Crystal  Symmetry  Theory  Remark  Result
Fe<sub>3</sub>SrSi<sub>2</sub>  P6<sub>3</sub>/mmc, hexagonal  r2SCAN meta-GGA  metallic, and in good metals electrons carry most of the heat  bulk modulus divided by modulus of rigidity 1.53; longitudinal elastic wave velocity (v<sub>l</sub>) 5.79 km/s; v<sub>t</sub> 3.42 km/s; average speed of sound 3.79 km/s; θ<sub>D</sub> 441 K; minimal lattice thermal conductivity (k<sub>min</sub>) 1.1 W/(m·K)
C<sub>10</sub>H<sub>20</sub>CuN<sub>2</sub>O<sub>6</sub>  P2<sub>1</sub>/c, monoclinic  r²SCAN+rVV10  -  heat of formation -0.5 eV per atom
Hf2FeRu  P4/mmm, tetragonal  r2SCAN meta-GGA  -  per-atom electron population of the occupied Hf(5d) states 3.0; mean energy of the filled hafnium 5d states measured from the Fermi level -2.61 eV; per-atom electron population of the occupied Fe(3d) states 6.9; mean energy of the filled iron 3d states measured from the Fermi level -1.53 eV; per-atom electron population of the occupied Ru(4d) states 7.4; mean energy of the filled ruthenium 4d states measured from the Fermi level -2.84 eV
TbCo2Ge2  I4/mmm, tetragonal  r2SCAN meta-GGA  -  maximum sphere-projected spin moment m<sub>s</sub> without 4f moments 0.93 Bohr magnetons
Sn<sub>3</sub>GaSr  C2/m, monoclinic  r2SCAN meta-GGA  -  (ρλ)_max (worst transport axis) 55.6 ×10⁻¹⁶ Ω m²
In<sub>6</sub>AuSr  P4/mmm, tetragonal  r2SCAN meta-GGA  -  reflectance at 450 nm 68 %; reflectance at 550 nm 63 %; reflectance at 633 nm 64 %; reflectance at 650 nm 65 %
Ga<sub>7</sub>NiLa<sub>2</sub>  P-4m2, tetragonal  r2SCAN meta-GGA  -  wavelength of the reflectance dip 410 nm; reflectivity at the dip 54 %
TiNF  Pmmn, orthorhombic  r²SCAN+rVV10  -  C11 359 GPa; C12 98.3 GPa; C13 28.9 GPa; C22 345 GPa; C23 14.8 GPa; C33 58.3 GPa
In<sub>2</sub>IrSr<sub>8</sub>  C2/m, monoclinic  r2SCAN meta-GGA  -  C11 34.3 GPa; C12 14.1 GPa; C13 15.0 GPa; C22 41.1 GPa; C23 13.9 GPa; C33 37.9 GPa
MgRa<sub>2</sub>P<sub>2</sub>  Cmc2<sub>1</sub>, orthorhombic  HSE06 hybrid DFT  -  theoretical band gap 1.4 eV
Nb<sub>2</sub>Ti<sub>2</sub>Hf  P2<sub>1</sub>/m, monoclinic  r2SCAN meta-GGA  -  DOS at the Fermi level (SOC included) 0.93 per eV per atom; cohesive energy E<sub>c</sub> including the spin-orbit interaction 5.53 eV per atom
GaV<sub>4</sub>C<sub>3</sub>  P6<sub>3</sub>/mmc, hexagonal  r2SCAN meta-GGA  -  ε″ (interband, 0.5 eV) 20; ε″ (interband, 0.75 eV) 19; ε″ (interband, 1 eV) 33; ε″ (interband, 1.25 eV) 51; ε″ (interband, 1.5 eV) 45; ε″ (interband, 2 eV) 26